Computed values

Task: estimate the r2SCAN result for LaYCu2S2Te2 [Pc].
Answer: electron effective mass 0.42 m_e

Q: What does r2SCAN give for Ge2Sb2Se5 [P-3m1, #164]?
A: The electron effective mass is 0.16 m_e.